Computed values

With DD-RSH-CAM, we obtain for a vanadium antisite on the Ca site in Ca1 O6 V2 in C2/m (remark: further charges may be stable) a (3+/2+) triple donor level above the valence band of 0.68 eV, a (+/-) transition level above the valence band of 4.19 eV and a (+/-) transition level below the conduction band of 2.22 eV.
With HSE06, we obtain for Ag1 Cs1 O8 Ru2 in R3̄ a largest absolute integrated magnetization in any Ru atomic sphere of 0.46 Bohr magnetons and a largest absolute integrated magnetization in any O atomic sphere of 0.11 Bohr magnetons.